DFT results

At the r2SCAN+rVV10 level, C7H7ClN2O3 [#15] shows an electron DOS effective mass of 6.3 m_e, an effective DOS Nc (T = 300 K) of 4e+20 cm⁻³, an energy distance from the lowest conduction band to the next of 0.00 eV, a mdh* of 24 m_e, an effective density of states in the valence band at 300 K of 3e+21 cm⁻³ and an E(VB) − E(VB−1) of 0.00 eV.